First-principles data

Task: estimate the ωB97M-V//ωB97X-D3(BJ) result for gaseous Cr(CO)4(OH2) (name: aquatetracarbonylchromium).
Answer: Cr 3d share of the extra electron's orbital in the relaxed anion 39 %, C 2p share of the extra electron's orbital in the relaxed anion 34 %, O 2p share of the extra electron's orbital in the relaxed anion 15 %, share of the extra electron's orbital in the relaxed anion that lies outside the free atoms' occupied shells 6 % and root-mean-square radius of the extra electron's orbital in the relaxed anion 1.9 Å